First-principles data

PBEsol gives Sc2GeN [P63/mmc] a lowest optical phonon at the zone centre (negative if imaginary) of 90.20 cm⁻¹, a resistivity from phonons at 300 K (in the basal plane) of 17.19 μΩ cm, a resistivity from phonons at 300 K (along c) of 104.5 μΩ cm, an electron-phonon coupling constant λ of 0.322 and an electrons' mean free path at 300 K of 8.340 nm. PBEsol predicts that CaTl₂I₄ [C2/m] (at 3 GPa) has a lowest optical phonon at the zone centre (negative if imaginary) of 23.73 cm⁻¹, a mean electronic relative permittivity of 6.505 and a long-wavelength refractive index (mean over directions) of 2.550.